With PBEsol, we obtain for ZnCd3S3Se [P3m1] (at 1 GPa) (remark: doubtful) a one-third of the trace of the high-frequency dielectric tensor of 6.673 and a long-wavelength index of refraction (isotropic average) of 2.583.
Calculations on trigonal F6 Li1 Na1 Zr1 [P312] with AM05 yield a one-third of the trace of the high-frequency dielectric tensor of 2.218, a long-wavelength index of refraction (isotropic average) of 1.489 and a linear birefringence (e-ray index minus o-ray index) of 0.010.
Calculations on rhombohedral Al2 O6 Sn1 Sr1 [R-3] with PBEsol yield a one-third of the trace of the high-frequency dielectric tensor of 3.174, a long-wavelength index of refraction (isotropic average) of 1.782 and a linear birefringence (e-ray index minus o-ray index) of -0.104.
With PBEsol, we obtain for monoclinic Cu2 Li1 S2 Se2 V1 [P2] (remark: doubtful) a one-third of the trace of the high-frequency dielectric tensor of 6.241 and a long-wavelength index of refraction (isotropic average) of 2.498.
With r²SCAN, we obtain for tetragonal H2 La1 O2 Y1 [P-4m2] (1:1 superlattice) a one-third of the trace of the high-frequency dielectric tensor of 4.488, a long-wavelength index of refraction (isotropic average) of 2.119 and a linear birefringence (e-ray index minus o-ray index) of 0.002.
With r²SCAN, we obtain for ScInZnSe3 [Cmcm] a one-third of the trace of the high-frequency dielectric tensor of 8.811 and a long-wavelength index of refraction (isotropic average) of 2.968.
Calculations on Ba5SrZrO8 [Immm] with r²SCAN yield a one-third of the trace of the high-frequency dielectric tensor of 3.635 and a long-wavelength index of refraction (isotropic average) of 1.907.
With BLYP, we obtain for orthorhombic As1 Au1 K1 Rb1 [Ama2] (remark: doubtful) a one-third of the trace of the high-frequency dielectric tensor of 6.831 and a long-wavelength index of refraction (isotropic average) of 2.614.
With PBEsol, we obtain for orthorhombic Au2 K1 Na1 Te2 [Amm2] (remark: doubtful: it relaxed to a cell whose proportions differ from the given one's by over 8%) a one-third of the trace of the high-frequency dielectric tensor of 6.298, a long-wavelength index of refraction (isotropic average) of 2.510 and a min. optical phonon freq. at Γ (imag. as negative) of -26.27 cm⁻¹.
Calculations on monoclinic I2 In1 Rb1 [C2/c] with r²SCAN yield a one-third of the trace of the high-frequency dielectric tensor of 4.025 and a long-wavelength index of refraction (isotropic average) of 2.006.
With PBEsol, we obtain for cubic Ge1 Mg4 O8 Si1 [F-43m] a one-third of the trace of the high-frequency dielectric tensor of 3.211, an average lattice thermal conductivity at 300 K of 22.95 W/mK, a lattice thermal conductivity (κxx + κyy + κzz)/3 at 300 K with one isotope per element of 23.67 W/mK, a long-wavelength index of refraction (isotropic average) of 1.792 and a linear birefringence (e-ray index minus o-ray index) of 0.000.
With PBEsol, we obtain for cubic Al1 Li1 Pd1 Zr1 [F-43m] (remark: doubtful) a one-third of the trace of the high-frequency dielectric tensor of 21.51, an average lattice thermal conductivity at 300 K of 12.62 W/mK, a lattice thermal conductivity (κxx + κyy + κzz)/3 at 300 K with one isotope per element of 13.44 W/mK and a long-wavelength index of refraction (isotropic average) of 4.638.